gaseous MeN=CH2 (name: N-methylmethanimine) was studied in ωB97M-V without VV10//ωB97X-D3(BJ), where its permanent electric dipole moment equals 1.58 D and its static isotropic electronic polarizability α_iso equals 5.37 Å3.
the conversion of adsorbed NH3 and adsorbed oxygen into adsorbed NH2 and adsorbed OH on Al/Rh-terminated RhAl(110) was studied in optB88-vdW//rev-vdW-DF2 (remark: not checked against measurements), where its surface reaction energy ΔE, each adsorbate in its own cell equals 0.27 eV.
Within r²SCAN, NiAl(110) (CsCl structure type) with a single Al atom adsorbed per surface supercell (surface unit cell of area 93 Å²) (remark: not checked against measurements) is found to have a k∥-conserving fraction of electron reflection of 0.66 and a fraction of electrons reflected into a different band of 0.07.
Within r²SCAN, one added water molecule (whole or as two hydroxyls) in amorphous In-Ga oxide (In:Ga = 1:2) (at a site beside a void where it rests at charge 0 as two hydroxyls, with O bonded to In at 2.12 Å, In at 2.17 Å, and O bonded to Ga at 1.93 Å, In at 2.19 Å) (remark: a learned potential made the glass; not checked against measurements, and a related check on crystals missed; one site in one model) is found to have a relative energy of the two-OH form (intact molecule taken as zero) of -0.09 eV.
Within PBEsol, Ti_{Co} in cubic CoSi (P213) (remark: it's magnetic in only some functionals) is found to have a Ti defect site moment along the supercell's total magnetic moment of 0.00 μB.
Within PBE0-D3(BJ)//ωB97X-D3(BJ), the reactant complex of the gas-phase abstraction MoH2Cp2 + OH → MoHCp2 + H2O (doublet) (remark: not checked against measurements) is found to have a H(298 K) − ΣH(free reactants, 298 K) of -120.1 kJ/mol.
The reaction Cl* + H* → HCl(g) (recombinative desorption) at the two atoms of one dimer (Si-Cl and Si-H) on Si(001)-(2×1):H with one As atom immediately below the reaction site, which is itself not part of the H coverage (2.36 nm² supercell) was studied in HSE06-D3(BJ)//r²SCAN+rVV10 (remark: r2SCAN+rVV10 missed its lab check on barriers), where its reverse activation barrier measured from the adsorbed final state equals 0.25 eV.
The etch step (*Ge)2(*GeCl)GeCl + HF(g) → (*Ge)2GeClF + *GeHCl (HF breaking the Ge-Ge dimer bond) on (100) germanium with a 2×1 dimer reconstruction and every dimer atom singly Cl-terminated (cell area 1.28 nm²) was studied in r²SCAN+rVV10 (remark: its k-points omit Γ, so the gap may be too wide), where its calculated energy gap Eg of the thin slab with its surface states prior to the reaction equals 1.32 eV, its calculated band gap of the thin slab at the transition state, including surface states equals 1.22 eV and its calculated electronic band gap of the product-adsorbed thin slab, with surface states included equals 1.35 eV.
Within r²SCAN on r²SCAN+rVV10 geometries, a surface Si atom (bonded to 2 O and C, and to Cl of the adsorbate; 1.9 Å below the adsorbate-free surface's top heavy atom) beside reacted atomic Cl (bonded to the surface, from which CH3 came loose) on amorphous SiO2 surface with Si-CH3 species at an areal density of 4.1 nm⁻² (areal coverage of 0.69 per square nanometer) (remark: one small patch, and a learned potential made the glass; other products may be lower) is found to have a ground-state Bader charge of Si of 3.05 e and a q_Bader(Si) with the core hole (hole charge included) of 2.77 e.
Within optB88-vdW//PBE0-D3(BJ), the gas-phase reaction WCl4 → WCl3 + Cl is found to have a ΔH_rxn at 298 K of 382.9 kJ/mol.
the gas-phase reaction AlMe2(NHEt) → AlMe2 + NHEt was studied in PBE0-D3(BJ), where its Al-N bond distance to the departing ligand in the reactant complex equals 1.776 Å, its total Mayer-Wiberg bond order to the leaving ligand equals 0.96, its relaxed force constant of the dissociating bond equals 376 N/m, its sum of Bader atomic charges over the leaving ligand in the reactant equals -0.81 e and its unrelaxed electronic dissociation energy equals 427 kJ/mol.
Within HISS, a Si dangling bond (backed by two N and one O) with P in place of the Si near the interface of Si4O5N2 on Si(001) (1.9 angstroms inside the Si4O5N2 (amorphous) from interface 1) (remark: one site in one model; shallow levels aren't counted) is found to have a charge state of lowest formation energy over the whole Si band gap of 0.00 e.
Within ωB97M-V/SMD//B3LYP-D4 with 12 explicit outer waters, the aqueous [Cu(C3H4N2)2(H2O)4]²⁺ ion (octahedral, doublet, ligand bound by 2 ring N, protonated at ring N ×2; ligand, in any protonation state: pyrazole) is found to have an intrinsic atomic orbital charge summed over the explicit outer waters of 0.55 e.
Within LAK ΔSCF on r²SCAN geometries, a Ga atom (with a share of the trapped electrons; neighbours O at 1.89, 1.92 and 1.92 Å; nearest metal Zn at 2.53 Å; 1.62 Å from the defect) at an O vacancy (charge 0; the missing O was bonded to 1 In, 1 Ga and 1 Zn; nearest metals Ga at 1.6 Å, Zn at 1.7 Å, In at 2.3 Å, In at 3.0 Å and Zn at 3.1 Å) in amorphous mixed oxide of indium, gallium and zinc in the atomic proportions 4:2:3 (remark: not checked against measurements; a learned potential made the glass) is found to have a Ga 2p chemical shift in binding energy, referenced to the average of all Ga sites in the defect-free film of -0.54 eV.
Within RPBE//r²SCAN+rVV10, the reaction Cl(g) → Cl(surface) on initially clean Si(100)-p(2×2) with buckled dimers after adsorption of 10.2 Cl atoms per nm² (1.18 nm² supercell) (remark: r2SCAN+rVV10 missed its lab check on metals; a rebuilt layer, which a real surface needn't reach) is found to have a ΔEr averaged over coverage from 0 to this value of -3.17 eV.
A Zn atom (bonded to 4 O; 3.40 Å from the defect) at an O vacancy (charge 0; the missing O was bonded to 2 In and 1 Ga; nearest metals Ga at 1.5 Å, In at 1.8 Å, Zn at 3.2 Å, In at 3.3 Å and Zn at 3.4 Å) in amorphous mixed oxide of indium, gallium and zinc in the atomic proportions 5:1:6 was studied in HSE06 on r²SCAN geometries (remark: such values missed their lab check; a learned potential made the glass; includes a lasting rearrangement of the glass), where its ⁶⁷Zn quadrupole coupling constant (C_Q) equals -19.0 MHz.
Within r²SCAN+rVV10, the reaction O-H* + Ru(EtCp)2 → O-Ru(EtCp)* + EtCpH (Ru(EtCp)2 = bis(ethylcyclopentadienyl)ruthenium) at a full inhibitor layer of trimethoxy(propyl)silane (bound by Si(nPr)(OMe)3 + H* → SiC5H13O2* + CH4O; 1.8 per nm²) on TiN(111), with a full layer of O in the places of the next N, and H on one O in three (1.62 nm² cell) (remark: not checked against measurements; an unconfirmed saddle) is found to have an ETS relative to the separated reactants of 1.94 eV, an activation energy Ea referenced to the adsorbed state of 2.78 eV and a change in transition-state energy due to the inhibitor (inhibited − uninhibited, most favorable site on each) of 1.01 eV.
A Zn atom (bonded to 3 O; 3.94 Å from the defect) at an O vacancy (charge +2; the missing O was bonded to 1 In and 3 Zn; nearest metals Zn at 2.0 Å, Zn at 2.2 Å, In at 2.4 Å, Zn at 2.7 Å and Zn at 3.3 Å) in amorphous oxide of In and Zn in the atomic ratio 1:2 was studied in LAK on r²SCAN geometries (remark: such values missed their lab check; a learned potential made the glass; includes a lasting rearrangement of the glass), where its ⁶⁷Zn quadrupole coupling constant (C_Q) equals 50.0 MHz.
Within scalar-relativistic CCSD(T), an isolated Pd⁰–W⁰ atom pair (lowest-energy electronic solution found, vs. two non-interacting atoms) (remark: not checked against measurements) is found to have an E_int at R = 0.9 Å of 391.9 eV and an E_int at R = 1 Å of 235.5 eV.
The reaction SiMe3(NHSiMe3) → C6H18NSi2* + H* (by C-H scission; SiMe3(NHSiMe3) = hexamethyldisilazane) on bare Cu(111) surface (surface cell area 0.88 nm²) was studied in RPBE//r²SCAN+rVV10 (remark: r2SCAN+rVV10 missed its lab check on barriers; crowded by its periodic images), where its activation energy Ea referenced to the adsorbed state equals 1.76 eV and its ETS relative to the separated reactants equals 2.33 eV.
Within r²SCAN+rVV10, a free-standing (001) film of 3 cation layers cut from polar orthorhombic (Pca21) HfO2 (polar axis c, with 2 H2O taken up on each face and 1 × (H⁺ taken off on the positive face and H⁺ added on the negative face) per 26 Å² cell) (remark: not checked against measurements) is found to have a mean cation–O bond length for 2-coordinate O on the positively polarized surface of 2.01 Å, an average Bader charge of O_2c on the P+ surface of -1.29 e, an average bond length of OH coordinated to 2 cations on the positively polarized surface of 2.16 Å and a mean Bader charge of μ_2-OH on the face at the positive end of the polarization of -0.68 e.
Within r²SCAN-D4//ωB97X-D3(BJ), the gas-phase ion-pair formation e⁻ + GaMe2(OAc) → GaMe(OAc)⁺ + CH3⁻ + e⁻ (remark: not checked against measurements) is found to have a thermodynamic threshold (T = 0 K) of 9.64 eV.
Within RPBE, V_{Ru} in hexagonal Ru (P63/mmc) (larger supercell with 250 lattice sites) (remark: the same calculation in r2SCAN missed its lab check on diffusion in compounds, but not in pure metals) is found to have a migration barrier in the basal plane of 2.20 eV and a migration energy Em (∥ c) of 2.26 eV.
Within LDA, Ca and Ta co-doped wurtzite AlN (25% and 12.5% of cation sites, respectively) (fully relaxed, single Al30Ca12Ta6N48 SQS) (remark: the same calculation in r2SCAN+rVV10 missed its lab check) is found to have a piezoelectric coupling coefficient kt^2 of 22.4 %.